| formula | system | method | ¹⁷O quadrupole coupling constant [MHz] | ∫(ρ↑ − ρ↓) dV over the atom's Voronoi cell [electrons] |
|---|---|---|---|---|
| monoclinic hafnia | Au(Hf) center, charge -2, spin 1/2, about C1 symmetry, nucleus: O with 3 Hf at 2.08 to 2.22 Å and 1 Au at 2.09 Å, 2.09 Å from the atom with the most spin | r2SCAN on HSE06 geometries | -2.66 | 0.077 |